We ran r2SCAN on r2SCAN+rVV10 geometries on a surface N atom (bonded to H and Si, and to Ga of the adsorbate; accepting an H bond from N, donating an H bond to N; level with the adsorbate-free surface's top heavy atom) beside the adsorbed product of the step N-H* + GaMe3 → N-GaMe2* + CH4 on β-Si₃N₄(0001) (6.0 NH₂/nm², 6.0 NH/nm²) (coverage 0.67 per nm²) (remark: the product may have lower forms) and found that its atoms-in-molecules (AIM) charge on N in the ground state is -1.77 e and its net Bader charge of the core-ionized nitrogen atom, core-hole charge included is -1.46 e.
When Ge₂IrY in #71 (r2SCAN structure, axes a < b < c) is calculated with r2SCAN+SOC + Boltzmann transport with a constant mean free path (remark: not checked against measurements), the orbital MR (B ⊥ I, Bλ = 100 T nm, three-axis average) is 1.7 %, the orbital MR (B ⊥ I, Bλ = 1000 T nm, three-axis average) is 44 %, the ordinary (orbital) longitudinal magnetoresistance averaged over three axes at a field–mean-free-path product of 100 T nm is 0.61 % and the ordinary (orbital) longitudinal magnetoresistance averaged over three axes at a field–mean-free-path product of 1000 T nm is 17 %.
We ran LAK on r2SCAN geometries on a Ga atom (neighbours O at 1.83, 1.83, 1.85 and 1.89 Å; nearest metal Zn at 2.84 Å; 3.99 Å from the defect) at an O vacancy (charge +1; the missing O was bonded to 4 Zn; nearest metals Zn at 1.8 Å, Zn at 2.4 Å, Zn at 2.5 Å, Zn at 2.5 Å and Ga at 3.2 Å) in Ga-Zn-O in the amorphous phase (Ga:Zn at. ratio 1:2) (remark: not checked against measurements; a learned potential made the glass; the isotropic part lacks core polarization; this form is never the stable one in HSE06) and found that its isotropic component of the ⁶⁹Ga hyperfine coupling tensor is 31.4 MHz, its smallest-magnitude principal value of the ⁶⁹Ga hyperfine tensor is 30.0 MHz, its principal ⁶⁹Ga hyperfine coupling constant of intermediate magnitude is 30.2 MHz and its ⁶⁹Ga hyperfine principal value (largest in magnitude) is 34.0 MHz.
When CHCHCHCHCH(ads) → CHCHCH(ads) + C₂H₂(ads) on CoSi₂(111) with Si termination is calculated with rev-vdW-DF2 (remark: this method missed its lab check), the reaction barrier measured from the adsorbed reactant is 0.93 eV.
When the (303̄2)[12̄10] symmetrical tilt boundary in hexagonal close-packed zirconium is calculated with LAK + Landauer transport (remark: the same calculation in r2SCAN missed its lab check; a lower structure may exist; may depend on the cell's size), the specific resistance is 2.21 fΩ m², the mean probability of electron backscattering at the interface is 51.5 % and the ballistic Landauer conductance per unit area is 0.2332 ×10¹⁵ S/m².
We ran RPBE//r2SCAN+rVV10 on the reaction PCl2* → PCl* + Cl* (decomposition of an adsorbed fragment; the group's Cl moves to a surface Si atom that is two bonds from its site, and its P atom bonds to a surface Si atom that is two bonds from its site) at the two atoms of one dimer (Si-PCl2 and Si-Cl) on clean Si(001)-(2×1) apart from the reaction site (2.36 nm² cell) (remark: not checked against measurements; a bare dimer is flat rather than buckled in some state) and found that its energy of reaction is -0.74 eV and its reaction energy to the product, at the best site found is -1.29 eV.
We ran PBEsol ΔSCF on r2SCAN geometries on Oᵢ–Hᵢ in zincblende GeSi (an ordered alloy, charge +1, atom: Si with 1 O at 1.73 Å and 3 Ge at 2.37 to 2.39 Å, 1.7 Å from the defect) (remark: such values missed their lab check; one k-point can split like atoms by about 0.3 eV; the frozen core may make Si's shifts 10 to 20% too large) and found that its ΔEB(Si 2p) relative to the perfect crystal is 1.00 eV.
We ran rev-vdW-DF2 on r2SCAN+rVV10 geometries on the reaction Si-O + NH3 → Si-NH2 + H-O of one molecule with one Si-O bond in vitreous SiO₂ (at one 1.61 Å bond picked as typical, with the attacked Si bonded to 4 O, and the leaving O to 2 Si at an angle of 158° to the bond) (remark: not checked against measurements; a learned potential made the glass; other bonds change too) and found that its pre-reaction complex (PRC) formation energy from the free gas molecule and the empty glass host is -0.60 eV.
When a free pair of neutral helium and gallium atoms (lowest electronic state found, spin-unrestricted) is calculated with scalar-relativistic r2SCAN, the twice the total spin projection (2S_z) at 2.2 Å is 1, the twice the total spin projection (2S_z) at 2.4 Å is 1, the twice the total spin projection (2S_z) at 2.6 Å is 1 and the twice the total spin projection (2S_z) at 2.8 Å is 1.
When a surface Co atom (bonded to 9 Co, and to C and O of the adsorbate; level with the adsorbate-free surface's top heavy atom; one of 3 alike) beside intact adsorbed Mo(CO)6 on bare Co(0001) surface (coverage 1.19 per nm²) is calculated with RPBE ΔSCF on r2SCAN+rVV10 geometries (remark: its lab check passed, but had no case like this; at best metastable, as a reacted form is lower; about the mean of a spin-split line), the ΔBE(Co 2p3/2) vs. the substrate peak is -0.08 eV.
We ran harmonic transition-state theory on RPBE//rev-vdW-DF2 on the reaction CHCCHCCH* → CHCCH* + CHC* on Mo(321) and found that its 200 °C forward rate constant, log10(k/s⁻¹) is 3.3, its 300 °C forward rate constant, log10(k/s⁻¹) is 5.1, its 400 °C forward rate constant, log10(k/s⁻¹) is 6.3 and its log₁₀(k_−1/s⁻¹), reverse step, per site with θ = 1 for each reacting adsorbate, T = 300 °C is -0.5.
We ran r2SCAN on r2SCAN+rVV10 geometries on an O atom (in C5O5W; bonded to C; one of 5 alike) of reacted W(CO)6 (split into C5O5W (on Cu) and CO (on Cu)) on bare Cu(111) surface (coverage 1.14 per nm²) (remark: other products may be lower) and found that its atoms-in-molecules (AIM) charge on O in the ground state is -1.11 e and its max–min spread in initial-state O 1s chemical shifts among like atoms is 0.14 eV.
We ran r2SCAN+rVV10 on polar orthorhombic (Pca21) ZrO₂ with Ca on 3.12% of the cation sites and compensating vacancies on 1.56% of the O sites ((001) film at +3% biaxial strain, one quasi-random Zr31CaO63 cell) and found that its average Bader charge per Ca atom is 1.59 e, its average Bader charge per Zr atom is 2.69 e and its average Bader charge per O atom is -1.35 e.
We ran HSE06 hybrid DFT on the Va_In defect in GaInO₄Zn in #10 (with its cations ordered, on the In site with 6 O neighbours at a mean 2.19 Å, net spin 1 μB at charge -2 and 0 μB at charge -3) and found that its ΔQ (-2/-3) is 2.95 amu^½ Å and its largest atom displacement on changing charge state, -2/-3 is 0.19 angstrom.
When NH₃ on AlN(101̄0) capped by one F per surface Al and one H per surface N (coverage 1.08 per nm², intact) is calculated with RPBE-D3//r2SCAN+rVV10 (remark: not checked against measurements), the adsorbate binding energy Eb (more negative = stronger binding) is -0.61 eV.
When the reaction SiMe2Cl2 → SiMe2Cl* + Cl* (SiMe2Cl2 = dichlorodimethylsilane) on non-crystalline Al₂O₃ with 7.2 surface OH groups per square nanometer (1.11 nm² cell) is calculated with optB88-vdW//r2SCAN+rVV10 (remark: not checked against measurements; a product has no bond to the surface, and might desorb; one patch of a glass that a learned potential made; the slab has a lower form), the ΔE_rxn (separated reactants → adsorbed products, surface annealed) is -1.42 eV.